HSE06 predicts that Zn3InPTe3 [R3m] (carriers: both) has a minimum vertical separation between the two lowest conduction bands near the CBM (HSE06) of 1.15 eV, a min[E$_{CB2}$(k) − E$_{CB1}$(k)] for k near the CBM (HSE06, up to 5 eV) of 1.15 eV, a hole mass m$_h$ along the lowest-mass direction with the HSE06 hybrid functional of 0.27 m_0, a largest eigenvalue of the HSE06 hole effective mass tensor of 2.71 m_0, a density of states effective mass of holes calculated with the HSE06 hybrid functional of 0.45 m_0 and an assured HSE06 hole DOS effective mass of 0.45 m_0.
HSE06 predicts that Sr8Sb4SeS [I-4] (carriers: both) has a minimum vertical separation between the two lowest conduction bands near the CBM (HSE06) of 0.32 eV, a min[E$_{CB2}$(k) − E$_{CB1}$(k)] for k near the CBM (HSE06, up to 5 eV) of 0.32 eV, a hole mass m$_h$ along the lowest-mass direction with the HSE06 hybrid functional of 0.36 m_0, a largest eigenvalue of the HSE06 hole effective mass tensor of 0.75 m_0, a density of states effective mass of holes calculated with the HSE06 hybrid functional of 0.39 m_0 and an assured HSE06 hole DOS effective mass of 0.39 m_0.
HSE06 predicts that antiperovskite Sr$_3$GeO [#62] (carriers: both) has a minimum vertical separation between the two lowest conduction bands near the CBM (HSE06) of 0.01 eV, a min[E$_{CB2}$(k) − E$_{CB1}$(k)] for k near the CBM (HSE06, up to 5 eV) of 0.01 eV, a hole mass m$_h$ along the lowest-mass direction with the HSE06 hybrid functional of 0.29 m_0, a largest eigenvalue of the HSE06 hole effective mass tensor of 0.32 m_0, a density of states effective mass of holes calculated with the HSE06 hybrid functional of 0.38 m_0 and an assured HSE06 hole DOS effective mass of 0.38 m_0.
HSE06 gives Hg$_3$Be$_4$Te$_7$ [#5] (carriers: both) a minimum vertical separation between the two lowest conduction bands near the CBM (HSE06) of 0.43 eV, a min[E$_{CB2}$(k) − E$_{CB1}$(k)] for k near the CBM (HSE06, up to 5 eV) of 0.43 eV, a hole mass m$_h$ along the lowest-mass direction with the HSE06 hybrid functional of 0.33 m_0, a largest eigenvalue of the HSE06 hole effective mass tensor of 0.61 m_0, a density of states effective mass of holes calculated with the HSE06 hybrid functional of 0.44 m_0 and an assured HSE06 hole DOS effective mass of 0.44 m_0.
HSE06 predicts that wurtzite indium nitride [#186] (remark: or more) has a minimum vertical separation between the two lowest conduction bands near the CBM (HSE06) of 3 eV.
HSE06 gives Ba2ZnP2 [Ibam] (carriers: both) a minimum vertical separation between the two lowest conduction bands near the CBM (HSE06) of 0.11 eV, a min[E$_{CB2}$(k) − E$_{CB1}$(k)] for k near the CBM (HSE06, up to 5 eV) of 0.11 eV, a hole mass m$_h$ along the lowest-mass direction with the HSE06 hybrid functional of 0.20 m_0, a largest eigenvalue of the HSE06 hole effective mass tensor of 13.86 m_0, a density of states effective mass of holes calculated with the HSE06 hybrid functional of 2.82 m_0 and an assured HSE06 hole DOS effective mass of 2.80 m_0.
HSE06 gives NaBiSe2 [P41212] (carriers: electrons) a minimum vertical separation between the two lowest conduction bands near the CBM (HSE06) of 0.00 eV and a min[E$_{CB2}$(k) − E$_{CB1}$(k)] for k near the CBM (HSE06, up to 5 eV) of 0.00 eV.
HSE06 predicts that Na$_2$CdSiO$_4$ [#7] (carriers: electrons) has a minimum vertical separation between the two lowest conduction bands near the CBM (HSE06) of 2.73 eV.
HSE06 predicts that AgPbF$_3$ [#62] (carriers: both) has a minimum vertical separation between the two lowest conduction bands near the CBM (HSE06) of 0.70 eV, a min[E$_{CB2}$(k) − E$_{CB1}$(k)] for k near the CBM (HSE06, up to 5 eV) of 0.70 eV, a hole mass m$_h$ along the lowest-mass direction with the HSE06 hybrid functional of 0.87 m_0, a largest eigenvalue of the HSE06 hole effective mass tensor of 1.49 m_0, a density of states effective mass of holes calculated with the HSE06 hybrid functional of 1.01 m_0 and an assured HSE06 hole DOS effective mass of 1.01 m_0.
HSE06 predicts that Sr$_2$CdP$_2$ [#36] (carriers: both) has a minimum vertical separation between the two lowest conduction bands near the CBM (HSE06) of 0.66 eV, a min[E$_{CB2}$(k) − E$_{CB1}$(k)] for k near the CBM (HSE06, up to 5 eV) of 0.66 eV, a hole mass m$_h$ along the lowest-mass direction with the HSE06 hybrid functional of 0.27 m_0, a largest eigenvalue of the HSE06 hole effective mass tensor of 1.66 m_0, a density of states effective mass of holes calculated with the HSE06 hybrid functional of 0.65 m_0 and an assured HSE06 hole DOS effective mass of 0.65 m_0.
HSE06 predicts that Ag$_2$MgSiO$_4$ [#82] (remark: or more) has a minimum vertical separation between the two lowest conduction bands near the CBM (HSE06) of 3 eV.
HSE06 predicts that Mg$_2$SnO$_4$ (magnesium orthostannate) [#91] (carriers: electrons) has a minimum vertical separation between the two lowest conduction bands near the CBM (HSE06) of 2.08 eV and a min[E$_{CB2}$(k) − E$_{CB1}$(k)] for k near the CBM (HSE06, up to 5 eV) of 2.08 eV.
HSE06 gives zinc-blende InP [F-43m] (remark: or more) a minimum vertical separation between the two lowest conduction bands near the CBM (HSE06) of 3 eV.
HSE06 predicts that HgPtTe$_2$Cl$_2$ [#152] (carriers: electrons) has a minimum vertical separation between the two lowest conduction bands near the CBM (HSE06) of 0.03 eV and a min[E$_{CB2}$(k) − E$_{CB1}$(k)] for k near the CBM (HSE06, up to 5 eV) of 0.03 eV.
HSE06 predicts that InO(NO$_3$) [#82] (carriers: electrons) has a minimum vertical separation between the two lowest conduction bands near the CBM (HSE06) of 0.73 eV, a min[E$_{CB2}$(k) − E$_{CB1}$(k)] for k near the CBM (HSE06, up to 5 eV) of 0.73 eV and a limited density-of-states mass m$_d$ for electrons with the HSE06 hybrid functional of 0.74 m_0.
HSE06 predicts that ScAlCO [P3m1] (remark: or more) has a minimum vertical separation between the two lowest conduction bands near the CBM (HSE06) of 3 eV.
HSE06 predicts that chalcopyrite AgAlSe2 [I-42d] (carriers: both) has a minimum vertical separation between the two lowest conduction bands near the CBM (HSE06) of 0.95 eV, a min[E$_{CB2}$(k) − E$_{CB1}$(k)] for k near the CBM (HSE06, up to 5 eV) of 0.95 eV, a hole mass m$_h$ along the lowest-mass direction with the HSE06 hybrid functional of 0.70 m_0, a largest eigenvalue of the HSE06 hole effective mass tensor of 1.10 m_0, a density of states effective mass of holes calculated with the HSE06 hybrid functional of 1.00 m_0 and an assured HSE06 hole DOS effective mass of 0.99 m_0.